Calculated properties

Formula	Space group	Case	Method	Remark	Result
Hf₃S₄	#12	(001) surface, film 16.9 angstroms in thickness	DFT (PBE)	-	density of electronic states g(E) within roughly 0.2 eV on either side of the Fermi level 0.474 states/eV per atom
β-BiI	-	I-site Te (site 2 of 2), substituted fraction x = 1/12	r2SCAN+D3(BJ)	doubtful: the moment doesn't fit the electron count, so bands are partly filled on this k-mesh	total spin moment ms of the cell 0.500 Bohr magnetons; maximum site-projected spin moment 0.174 Bohr magnetons
C₃Si	#160	(11-20) surface, film 4.3 angstroms in thickness	DFT (PBE)	-	theoretical band gap 0.51 eV
FeCoNi₂	#47	(110) surface, film 8.0 angstroms in thickness	DFT-LDA	-	density of electronic states g(E) within roughly 0.2 eV on either side of the Fermi level 0.970 states/eV per atom; spin polarization near the Fermi level -61.88 %; maximum site-projected spin moment 2.726 Bohr magnetons